Calculated properties

Co$_{3}$GeIrSi$_{3}$ [Pm]
functional: DFT (PBEsol)
V/N: 12.3 Å^3/atom

Al$_{2}$FeRh [Fm$\bar{3}$m]
functional: r2SCAN meta-GGA
V/N: 12.4 Å^3/atom

WTi2 [I4/mmm]
functional: DFT (PBEsol)
V/N: 16.0 Å^3/atom

Cd$_{3}$In [Immm], uniaxially strained by +0.8% along [100]
functional: r2SCAN meta-GGA
density of states N(E) averaged over approximately E$_{F}$ ± 0.2 eV: 0.292 states/eV per atom
mean carrier speed at the Fermi energy: 13.10 10⁵ m/s

NiCl2 [R-3m], on the lattice of NiBr2
functional: rev-vdW-DF2
average nearest-neighbour interatomic distance: 2.448 Å
average of the 3 shortest interatomic distances from the Cl site: 2.448 Å

hexagonal LiZnSb [P63mc], at 6 GPa
functional: MACE-MPA-0 (machine-learned potential)
V/N: 18.7 Å^3/atom

La$_{2}$MgO$_{4}$ [I4/mmm], biaxially strained by +0.8% in the (001) plane
functional: r2SCAN meta-GGA
ε$_{⊥}$ (normal to the (001) plane): -0.573 %

GeSc2SeTe3, sheet
functional: revPBE
remark: doubtful
WF: 5.58 eV